Q: What does r2SCAN give for the Co3 W1(11$\bar{2}$0) surface (space group P$\bar{6}$m2, No. 187)?
A: The surface energy per unit area is 2.17 J m-2.